compound & space group & method & net magnetic moment [μB/atom] \\
\hline
BaSrZn & P4/mmm, #123 & DFT-r2SCAN & 0.00 \\
Zr$_2$Co$_3$Ge$_4$ & Cmce, #64 & DFT-r2SCAN & 0.00 \\
Ba2Ni2Cu & R-3m & r2SCAN+rVV10 & 0.00 \\
K4(O2)3 & Cc & DFT-r2SCAN & 0.10 \\
orthorhombic EuF$_3$ & - & DFT-r2SCAN & 1.50 \\
Sc$_6$Fe$_2$Al & Immm, #71 & DFT-r2SCAN & 0.24 \\
EuYbCd2Sn2 & P3m1 & DFT-r2SCAN & 0.00 \\
Co$_3$Zn$_5$ & Fmmm, #69 & DFT-r2SCAN & 0.00 \\
LiAgPu$_2$S$_4$ & P2/m, #10 & DFT-r2SCAN & 1.25 \\
AgF$_3$ & Pnma, #62 & DFT-r2SCAN & 0.00 \\
Cs2Pd2USe4 & C2/m & r2SCAN+rVV10 & 0.16 \\
CrIrSe4 & P21/c & DFT-r2SCAN & 0.25 \\
BiFeSbO$_6$ & P312, #149 & r2SCAN+U & 0.47 \\
TlFeBr$_3$ & Pnma, #62 & r2SCAN+U+rVV10 & 0.00 \\
Sr6Ca5 & Immm & DFT-r2SCAN & 0.00 \\
C$_{12}$H$_{16}$Br$_4$CuN$_2$ & P-1, #2 & r2SCAN+rVV10 & 0.00 \\
Ti$_6$FeIn$_2$ & Amm2, #38 & DFT-r2SCAN & 0.00 \\
Zn$_2$Co$_3$O$_8$ & P-1, #2 & r2SCAN+U & 0.00 \\
K$_3$NaOs$_2$O$_9$ & P6$_3$/mmc, #194 & DFT-r2SCAN & 0.00 \\
Ag2Ni2F7 & Fd-3m & r2SCAN+U & 0.27 \\
Sr2MnSi2O7 & P-421m & r2SCAN+U & 0.00 \\
Nb$_2$WMn & P4/mmm, #123 & DFT-r2SCAN & 0.00 \\
MnNbTe$_5$ & P2$_1$/m, #11 & r2SCAN+rVV10 & 0.56 \\
YSc$_9$Zr$_2$ & P4/mmm, #123 & DFT-r2SCAN & 0.00 \\
YMnInS$_3$ & Pnma, #62 & r2SCAN+rVV10 & 0.00 \\
TiVW & P4/nmm, #129 & DFT-r2SCAN & 0.00 \\
K$_4$Cu$_3$O$_6$ & C2/m, #12 & DFT-r2SCAN & 0.08 \\
La$_4$Fe$_3$Al$_{16}$ & P4/mmm, #123 & DFT-r2SCAN & 0.00 \\
SrCo$_3$P$_2$ & C2/m, #12 & DFT-r2SCAN & 0.03 \\
MnCrTi$_3$(PO$_4$)$_6$ & P1, #1 & r2SCAN+U & 0.20 \\
Eu3 S6 U1 & R-3 & r2SCAN+rVV10 & 2.10 \\
La3NiGaS7 & P63 & DFT-r2SCAN & 0.00 \\